Calculated properties

Formula  Symmetry  Method  Mean interband ε2 from 800 to 2500 nm
rhombohedral Ti$_2$GaC  R3m  DFT (r2SCAN)  30